According to PBEsol, anatase TiO2 with 3 Zr for Ti in 8 formula units (one quasi-random cell, stress-free, space group P2, the ideal anatase cell's axes a ≤ b) (remark: not checked against measurements; includes local shifts around the defects) has an average a-axis polar displacement of titanium atoms of 0.016 Å, a polar displacement parallel to b averaged over titanium sites of 0.016 Å and a mean Ti polar displacement along the c axis of 0.000 Å.

At the LAK ΔSCF on r²SCAN geometries level, a Ti atom (bonded to 5 N at 2.05 to 2.16 Å and 1 O at 2.24 Å; bonded to the added O; 2.3 Å into the electrode from the electrode's outer plane that the polarization points towards) at O on N's site (1.1 Å into the electrode from the electrode's outer plane that the polarization points towards) in a stack of TiN(111)–orthorhombic Hf₀.₅Zr₀.₅O₂–TiN(111) sandwich structure with its oxygen content raised by 5.6 atoms/nm² (remark: atoms' shifts narrowly missed their lab check; one small model of the interface; the oxide has a head-to-head domain wall) shows a ΔBE (Ti 2p, same atom, with defect minus without) of 0.08 eV.

At the optB88-vdW on rev-vdW-DF2 geometries level, an ordered monolayer of the phosphonic acid C4H11O3P (R-PO(OH)2 → RPO3H* + H*, R = butyl, H* on a surface anion) on bare (101)-oriented anatase TiO₂ substrate (Γ = 2.58 molecules nm⁻², 1/cell) (remark: this kind of calculation missed its lab check; such changes were mostly too negative) shows a work function shift ΔΦ on coating (vacuum-level step, excluding band bending) of -1.33 eV.

According to rev-vdW-DF2, As_S in free-standing monolayer 2H-MoS₂ has a stable defect charge q (E_F = midgap) of -1 e.